DFT results

1. initially clean Ru(0001) with 1.3 N atoms added per nm², recoil ejection of N from the surface, individual trajectory of nitrogen recoiling perpendicularly outward from the very top of the slab, initial kinetic energy 6.583 eV, 3 N–Ru bonds to the surface, 0 K, 0.76 nm² cell: r2SCAN molecular dynamics N kinetic energy perpendicular to the surface at 5.9 fs 4.86 eV, N kinetic energy perpendicular to the surface at 13.69 fs 2.05 eV, N kinetic energy perpendicular to the surface at 26.27 fs 0.81 eV, N kinetic energy perpendicular to the surface at 42.99 fs 0.44 eV, N kinetic energy perpendicular to the surface at 65.45 fs 0.29 eV